Simulation summary

Crystal; Symmetry; Case; experimental value; Method; Remark; ΔEf [eV per atom]
Td-tungsten telluride; -; -; formation enthalpy -38 kJ/mol (single crystal, 298.15 K, fluorine combustion calorimetry); rVV10; doubtful: it includes the strain energy of another functional's geometry; 0.05
CoNi2B3; C2/m, no. 12; -; -; PET-OMat-S (machine-learned potential); -; -0.27
β-TeO2; Pbca; sheet, 1 layer; -; SevenNet-0+D3(BJ) (machine-learned potential); -; -1.04
GaNbS2Se2; Pm; -; -; r2SCAN+rVV10; doubtful: it includes the strain energy of another functional's geometry; -0.77